r2SCAN gives monoclinic LaNiZn₁₁ intermetallic [C2/m, No. 12] an average volume per atom of 15.3 Å³/atom.
anisotropic Eliashberg theory in r2SCAN gives Sc4GeS3 [Cmmm] (spin-orbit: if heavy) an anisotropic Migdal–Eliashberg critical temperature T_c (r²SCAN, SOC-corrected where applicable) of 0.4 K.